DFT results

Q: What does DFT (r2SCAN) give for a neutral Cu interstitial in rhombohedral VY<sub>6</sub>O<sub>12</sub> [R-3] (38-atom supercell)?
A: The density of states within about 0.4 eV of the Fermi level is 0.073 states/eV per atom, the spin polarisation near the Fermi level is -98.34 %, the net spin moment of the cell is 1 μB and the largest spin moment on one atom is 0.604 μB.